Calculated properties

According to DFT (r2SCAN), a (001) slab of triclinic Cu4In3AlSe8 in P1, No. 1 (Cu-terminated, with Se beneath, from the bulk band edges) has an electron affinity χ of 4.78 eV.